First-principles data

[r2SCAN] Ti dopant at a symmetric tilt grain boundary in bcc Mo (Σ17, boundary plane (530), rotation axis [001]), solute coverage 1.15 atoms/nm² (remark: this method missed its lab check; the solute's site lies off the boundary plane): segregation energy at the most stable site, relative to the most stable site in bulk Mo (negative = bound) = 0.08 eV